Computed values

formula, case, functional, remark, NQCC C_Q for ¹⁷O [MHz]
amorphous phase of InGaZnO4 (3 K/ps quench), "O atom (bonded to 3 In and 1 Ga; 2.76 Å from the defect) at interstitial H (charge -1; as H on metal; nearest metals Zn at 1.7 Å, In at 2.0 Å, Ga at 2.4 Å, Zn at 3.0 Å and Ga at 3.1 Å)", LAK on r2SCAN geometries, such values missed their lab check; a learned potential made the glass; usually not the lowest form at this charge, -2.39